{"formula": "CoNiGeSi", "sg": "Pmc21", "xc": "PET-OMat-S (machine-learned potential)", "bulk modulus B [GPa]": 161}
{"formula": "W3GeSi5", "sg": "Fmm2", "xc": "MACE-MPA-0 (machine-learned potential)", "bulk modulus B [GPa]": 288}
{"formula": "TiRuRhAl", "sg": "P4mm", "xc": "r2SCAN", "remark": "doubtful: differences from other cells or methods may come from unequal k-meshes, smearings or other settings", "bulk modulus B [GPa]": 220}
{"formula": "Li5CdAg6Sn4", "sg": "Fmm2", "xc": "PET-MAD-S 1.6 (machine-learned potential)", "bulk modulus B [GPa]": 54}
{"formula": "Ni2SiGe", "sg": "Pmc21", "xc": "MACE-MPA-0 (machine-learned potential)", "bulk modulus B [GPa]": 148}
{"formula": "Cd2SSe", "sg": "P-4m2", "xc": "PET-OMat-S+D3(BJ) (machine-learned potential)", "bulk modulus B [GPa]": 54}
{"formula": "TaNb2Cr3N6", "sg": "P31m", "xc": "PET-OMat-S (machine-learned potential)", "bulk modulus B [GPa]": 196}
{"formula": "ThCu2", "sg": "P6/mmm", "xc": "PBEsol", "bulk modulus B [GPa]": 107}
{"formula": "MoCoSi", "sg": "F-43m", "xc": "PET-OMat-S (machine-learned potential)", "bulk modulus B [GPa]": 177}
{"formula": "Fe2Co4Ni", "sg": "C2/m", "xc": "MEAM (force field)", "bulk modulus B [GPa]": 200}
{"formula": "Cd10SeSTe8", "sg": "Pm", "xc": "PET-MAD-S 1.6 (machine-learned potential)", "bulk modulus B [GPa]": 40}
{"formula": "CdSnSb2", "sg": "P3m1", "xc": "PET-OMat-S (machine-learned potential)", "bulk modulus B [GPa]": 35}
{"formula": "Al2NP", "sg": "P3m1", "xc": "PBE", "bulk modulus B [GPa]": 111}
{"formula": "Al4SbAs3", "sg": "P-43m", "xc": "MACE-MPA-0 (machine-learned potential)", "bulk modulus B [GPa]": 70}
{"formula": "Co6NiRuSi16", "sg": "Fm-3m", "xc": "GFN1-xTB (tight binding)", "bulk modulus B [GPa]": 150}
{"formula": "Sn4GeCSi10", "sg": "Pm", "xc": "PET-OMAD-S (machine-learned potential)", "bulk modulus B [GPa]": 75}
{"formula": "Cs4Ag3AuO4", "sg": "Fmm2", "xc": "SevenNet-l3i5 (machine-learned potential)", "bulk modulus B [GPa]": 23}
{"formula": "Zn6Te5Se", "sg": "P-4m2", "xc": "Stillinger-Weber (force field)", "bulk modulus B [GPa]": 58}
{"formula": "Mg2TiGeO6", "sg": "R3", "xc": "PBEsol", "bulk modulus B [GPa]": 176}
{"formula": "zinc-blende silicon carbide", "experiment": "bulk modulus = 227 GPa (3C, Raman)", "xc": "revPBE", "bulk modulus B [GPa]": 212}
{"formula": "W2Se3Te", "sg": "Pmn21", "xc": "PBE+D3(BJ)", "bulk modulus B [GPa]": 55}
{"formula": "D03 Fe3Co", "sg": "Fm-3m", "xc": "PBE", "bulk modulus B [GPa]": 190}
{"formula": "MgZn3Ge4O12", "sg": "C2", "xc": "rigid-ion Morse (force field)", "bulk modulus B [GPa]": 43}
{"formula": "Fe4Co3Ni", "sg": "P4/mmm", "xc": "SevenNet-l3i5 (machine-learned potential)", "remark": "doubtful: it relaxed to a cell whose proportions differ from the given one's by over 8%", "bulk modulus B [GPa]": 184}
{"formula": "ScInSe3", "sg": "P3m1", "xc": "PBE+D3(BJ)", "bulk modulus B [GPa]": 37}
{"formula": "Pd2GeSi", "sg": "Pmc21", "xc": "PBE", "bulk modulus B [GPa]": 135}
{"formula": "SnPbGe2Se4", "sg": "P4/mmm", "xc": "LDA", "bulk modulus B [GPa]": 63}
{"formula": "Zn4CdHgS6", "sg": "Pm", "xc": "Stillinger-Weber (force field)", "bulk modulus B [GPa]": 82}
{"formula": "Ga3AlSbPAs2", "sg": "Pm", "xc": "PET-OMat-S (machine-learned potential)", "bulk modulus B [GPa]": 60}
{"formula": "Pd", "sg": "Fm-3m", "experiment": "bulk modulus = 180.8 GPa (300 K)", "xc": "PBE", "bulk modulus B [GPa]": 172}
{"formula": "TaNbP2", "sg": "Cm", "xc": "PBEsol", "bulk modulus B [GPa]": 211}
{"formula": "Sn2GeSeTe2", "sg": "P3m1", "xc": "PET-MAD-S 1.6 (machine-learned potential)", "bulk modulus B [GPa]": 27}